Within DFT (r2SCAN), lithium zinc vanadate (LiZnVO4) (space group Pc, No. 7) is found to have a mean atomic volume of 13 Å³/atom.
Within DFT (r2SCAN), NaMnF3 (space group R3) is found to have a cohesive energy of 4.31 eV/atom.
Np1 Pd2 Si2 (space group I4/mmm, No. 139) was studied in DFT (r2SCAN), where its magnetic moment per atom equals 0.0 Bohr magnetons per atom.
Within DFT (r2SCAN), EuBeCl4 (space group I41/a) is found to have a maximum local magnetic moment of 6.90 μB, a magnetisation μ0M of 0.59 T and a ferromagnetic stabilization energy relative to the lowest competing magnetic order of 0.0 meV per magnetic atom.
Within r2SCAN+rVV10, AlSCl (space group Iba2) is found to have a magnetic moment per atom of 0.0 Bohr magnetons per atom.
KMnAs (space group P4/nmm) (transition: Néel) was studied in r2SCAN+rVV10 fit to orders, where its Weiss temperature θ from a fit to spin-configuration energies equals -2026 K, its magnon bandwidth from energy mapping equals 135 meV and its spin-wave velocity (total-energy mapping) equals 38.7 km s⁻¹.
Within DFT (r2SCAN), holmium scandium oxide (HoScO3) (space group Cm, No. 8) is found to have a density ρ of 6.98 g/cm3 and a formation energy with respect to competing phases of 45 meV atom⁻¹.
B5 Ir4 Ru3 (space group P-6m2, No. 187) was studied in DFT (r2SCAN), where its E_form equals -0.2 eV/atom.
As2 Cd1 Cu1 La1 (space group P3m1, No. 156) was studied in r2SCAN+rVV10, where its shear modulus of elasticity equals 20 GPa and its elastic modulus equals 54 GPa.
Li1 Rh1 (space group P-6m2, No. 187) was studied in DFT (r2SCAN), where its bulk modulus B0 equals 118 GPa.
Within r2SCAN+rVV10, Sb1 Se3 Sn1 Tl1 (space group P-1, No. 2) is found to have a mean atomic volume of 28 Å³/atom.
Within r2SCANh, S3 Se1 Si2 (space group P21, No. 4) is found to have a mean atomic volume of 26 Å³/atom.